Compound  Space group  System  Functional  Result
SnInPd$_{3}$Ni$_{3}$  #6  biaxially strained by +1% in the (010) plane  DFT-r2SCAN  theoretical band gap 0.00 eV
Cu4Si2SeSTe4  Cm  -  DFT-r2SCAN  volume 23.5 Å³/atom
Al$_{2}$NiCo$_{3}$  #8  biaxially strained by +1.6% in the (100) plane  DFT-PBEsol  magnetic moment 0.41 μB/atom
Cu4ZnCdSi2S4Se4  P1  -1% uniaxial strain along [010]  DFT-HSE06  theoretical band gap 1.95 eV
Sn$_{4}$Cu$_{3}$Au  #164  +1% strain applied along the [11$\bar{2}$0] axis  PET-MAD-S 1.6 (machine-learned potential)  volume 19.8 Å³/atom
NiPt$_{5}$Fe$_{6}$  #71  biaxially strained by -1% in the (100) plane  DFT-r2SCAN  magnetic moment 1.79 μB/atom
H3S2  P1  -  B3LYP  theoretical band gap 5.06 eV
ZrAl$_{2}$BaO$_{6}$  #123  -  SevenNet-0 (machine-learned potential)  elastic constant C44 97.92 GPa; Poisson's ratio (Hill average) 0.295; longitudinal speed of sound in a polycrystal 7.519 km/s; transverse speed of sound in a polycrystal 4.056 km/s; elastic Debye temperature 608.2 K
Nb$_{2}$GaC (niobium gallium carbide)  #160  -  SOGGA11  volume 14.7 Å³/atom
Al$_{2}$CuNi$_{3}$  #156  biaxially strained by -1.2% in the (11$\bar{2}$0) plane  DFT (LDA)  density of states within about 0.2 eV of the Fermi level 0.645 states/eV per atom; energy relative to the unstrained cell 3.201 meV/atom; mean in-plane stress, positive in tension -3.868 GPa
V$_{3}$B$_{2}$  #127  biaxially strained by +1.6% in the (001) plane  DFT-PBEsol  refractive index at 589 nm 3.528; refractive index at 193 nm 1.413
As2SeO6  Ccce  -  DFT-PBEsol  theoretical smallest direct gap 1.526 eV